Simulation summary

Crystal	Case	Method	Remark	Result
amorphous Ga$_2$O$_3$	Ga atom (bonded to 5 O at 1.82 to 2.13 Å), no defects, quench #3	DFT-r2SCAN	such values missed their lab check; a learned potential made the glass	⁷¹Ga quadrupolar coupling constant C_Q -24.9 MHz; η$_Q$ 0.36
low-density non-crystalline InGaZnO$_4$ (mass density 5.53 g/cm³)	Ga atom (bonded to 5 O; 3.94 Å from the defect) at an O vacancy (charge 0; the missing O was bonded to 2 In and 1 Ga; nearest metals In at 1.5 Å, In at 2.0 Å, Ga at 2.9 Å, Ga at 3.2 Å and In at 3.2 Å)	DFT-r2SCAN	such values missed their lab check; a learned potential made the glass	⁷¹Ga quadrupolar coupling constant C_Q 22.5 MHz; η$_Q$ 0.83
amorphous oxide with a metal composition of In:Ga:Zn = 2:1:1	Ga atom (bonded to 5 O; 2.47 Å from the defect) at interstitial H (charge -1; as a hydroxyl; nearest metals Ga at 2.5 Å, Ga at 2.6 Å, In at 2.7 Å, In at 2.7 Å and In at 2.8 Å)	LAK on r2SCAN geometries	such values missed their lab check; a learned potential made the glass; metals trap two of the electrons, and in HSE06 such forms are almost never as stable as charge +1; includes a lasting rearrangement of the glass	⁷¹Ga quadrupolar coupling constant C_Q 19.8 MHz
a-GaZnO (Ga:Zn = 5:1)	Ga atom (neighbours O at 1.84, 1.84 and 1.85 Å; H at 1.57 Å; nearest metal Ga at 3.08 Å; 1.57 Å from the defect) at interstitial H (charge -1; as H on metal; nearest metals Ga at 1.6 Å, Ga at 2.1 Å, Ga at 3.0 Å, Ga at 3.1 Å and Zn at 3.3 Å)	LAK on r2SCAN geometries	such values missed their lab check; a learned potential made the glass; usually not the lowest form at this charge; includes a lasting rearrangement of the glass	⁷¹Ga quadrupolar coupling constant C_Q -13.1 MHz; η$_Q$ 0.80
amorphous oxide with a metal composition of In:Ga:Zn = 1:3:2	Ga atom (bonded to 4 O; 3.85 Å from the defect) at an O vacancy (charge 0; the missing O was bonded to 1 In and 2 Ga; nearest metals Ga at 1.5 Å, Ga at 1.6 Å, In at 2.7 Å, Zn at 3.3 Å and In at 3.5 Å)	LAK on r2SCAN geometries	such values missed their lab check; a learned potential made the glass	⁷¹Ga quadrupolar coupling constant C_Q -16.2 MHz
a-GaZnO (Ga:Zn = 2:1)	Ga atom (bonded to 5 O; to 4 O without the defect; 3.88 Å from the defect) at an O vacancy holding two H (charge 0; as two H on metals; the missing O was bonded to 3 Ga; nearest metals Ga at 1.6 Å, Ga at 2.2 Å, Ga at 3.1 Å, Zn at 3.2 Å and Ga at 3.3 Å)	HSE06 on r2SCAN geometries	such values missed their lab check; a learned potential made the glass	⁷¹Ga quadrupolar coupling constant C_Q -11.0 MHz
amorphous oxide with a metal composition of In:Ga:Zn = 1:2:1	Ga atom (bonded to 5 O; 2.62 Å from the defect) at interstitial H (charge -1; as a hydroxyl; nearest metals Ga at 2.5 Å, Ga at 2.6 Å, Ga at 2.6 Å, Ga at 2.6 Å and In at 2.6 Å)	LAK on r2SCAN geometries	such values missed their lab check; a learned potential made the glass; metals trap two of the electrons, and in HSE06 such forms are almost never as stable as charge +1	⁷¹Ga quadrupolar coupling constant C_Q 19.5 MHz
amorphous oxide with a metal composition of In:Ga:Zn = 4:2:3	Ga atom (bonded to 5 O; 3.59 Å from the defect) at an O vacancy (charge 0; the missing O was bonded to 2 In and 1 Ga; nearest metals Ga at 1.4 Å, In at 1.8 Å, In at 2.3 Å, Zn at 2.7 Å and Zn at 3.4 Å)	DFT-r2SCAN	such values missed their lab check; a learned potential made the glass	⁷¹Ga quadrupolar coupling constant C_Q 9.1 MHz; η$_Q$ 0.85